DFT-r2SCAN gives Au4Rh [I4/m, No. 87] a resistivity × MFP, worst axis of 17.1 ×10⁻¹⁶ Ω m². DFT-r2SCAN predicts that SnPd6Y2 [P-3m1, No. 164] has a resistivity × MFP, worst axis of 28.6 ×10⁻¹⁶ Ω m². DFT-r2SCAN predicts that AlCuMg [Imma, No. 74] has a resistivity × MFP, worst axis of 16.8 ×10⁻¹⁶ Ω m². DFT-r2SCAN predicts that GaAu4La2Si3 [P-4m2, No. 115] has a resistivity × MFP, worst axis of 26.0 ×10⁻¹⁶ Ω m². DFT-r2SCAN gives Ba4InGe3 [Pmm2] a resistivity × MFP, worst axis of 369 ×10⁻¹⁶ Ω m² and a current spin polarisation P of 1 %. DFT-r2SCAN gives Zn15Au2Ba2 [R-3m, No. 166] a resistivity × MFP, worst axis of 19.9 ×10⁻¹⁶ Ω m². DFT-r2SCAN predicts that Ga2Au2HfBa [P-6m2, No. 187] has a resistivity × MFP, worst axis of 34.3 ×10⁻¹⁶ Ω m². DFT-r2SCAN predicts that CaNi4As2 [P42/mnm] has a resistivity × MFP, worst axis of 16.7 ×10⁻¹⁶ Ω m². DFT-r2SCAN predicts that Au2Cu2Hf [R-3m, No. 166] has a resistivity × MFP, worst axis of 13.4 ×10⁻¹⁶ Ω m². DFT-r2SCAN predicts that ZrLa3N4 [Cmmm, No. 65] has a resistivity × MFP, worst axis of 23.8 ×10⁻¹⁶ Ω m². DFT-r2SCAN predicts that Ga5Zn3Ba2 [P-4m2, No. 115] has a resistivity × MFP, worst axis of 29.7 ×10⁻¹⁶ Ω m². DFT-r2SCAN predicts that Ga4Cr2Hf [I4/mmm, No. 139] has a resistivity × MFP, worst axis of 50.8 ×10⁻¹⁶ Ω m². DFT-r2SCAN predicts that Rh5Sc6 [Immm, No. 71] has a resistivity × MFP, worst axis of 19.6 ×10⁻¹⁶ Ω m². r²SCAN+rVV10 gives Ti2AgTe4 [P-1, No. 2] a resistivity × MFP, worst axis of 179 ×10⁻¹⁶ Ω m². DFT-r2SCAN predicts that BaNi2Ir [R-3m] has a resistivity × MFP, worst axis of 111 ×10⁻¹⁶ Ω m² and a current spin polarisation P of 35 %. r²SCAN+rVV10 gives Ag3SrSb2 [C2/m, No. 12] a resistivity × MFP, worst axis of 86.1 ×10⁻¹⁶ Ω m².